First-principles data

We ran r²SCAN+rVV10 on a C atom (in C12H9Co2O6; bonded to 2 C, and to 2 Pt of the surface) of reacted dicobalt hexacarbonyl tert-butylacetylene (split into C12H9Co2O6 (on Pt) and H (on Pt)) on bare Pt(111) (coverage 0.94 per nm²) (remark: other products may be lower) and found that its minimum C–C bond length is 1.41 angstrom, its C-C bond length (max) is 1.54 angstrom, its distance from C to the nearest surface Pt atom is 2.13 angstrom, its longest adsorbate–surface C–Pt bond is 2.15 angstrom and its perpendicular height above the outermost heavy atom of the adsorbate-free substrate is 1.8 angstrom.
We ran r²SCAN+rVV10 on a C atom (bonded to 3 C and Ru) of intact adsorbed Ru(EtCp)2 on clean (111) surface of palladium (coverage 0.95 per nm²) (remark: partly dissociated, with a bond stretched by over 18%) and found that its minimum C–C bond length is 1.41 angstrom, its C-C bond length (max) is 1.49 angstrom, its C-Ru bond distance is 2.35 angstrom and its perpendicular height above the outermost heavy atom of the adsorbate-free substrate is 3.2 angstrom.